DFT results

When LaNi4Si in Cmmm is calculated with hybrid DFT (HSE06), the electronic density of states near the Fermi level (within about 0.4 eV) is 0.412 states/eV per atom.
When ZrMo2O8 in C2/m is calculated with DFT (LDA), the calculated largest spacing between adjacent energy levels near the Fermi level is 2.876 eV and the calculated E_gap (HOMO-LUMO) is 2.876 eV.
We ran hybrid DFT (HSE06) on Sc4Ru3Si in P4/mmm and found that its electronic density of states near the Fermi level (within about 0.2 eV) is 0.420 states/eV per atom.
We ran MACE-MPA-0 (machine-learned potential) on the (0 1 0) facet of YWB4 in Pbam (film 5.8 angstroms in thickness) and found that its surface energy is 2.28 J m-2.
When the (11-20) surface of La2RhPtP2 in P-6m2 (4.1 Å film) is calculated with hybrid DFT (HSE06) (remark: doubtful: it includes the strain energy of another functional's geometry), the surface energy is 1.35 J m-2.
When La2AgAu3Sn4 in P-4m2 is calculated with HISS, the electronic density of states near the Fermi level (within about 0.4 eV) is 0.303 states/eV per atom.
When the (10-10) surface of NbCrSi in P-62m (5.7 Å film) is calculated with HSEsol, the calculated band gap is 0.00 eV.
When the (11-20) facet of La2PTe in R3m (film 4.2 angstroms in thickness) is calculated with r²SCAN+SOC, the workfunction is 3.12 eV.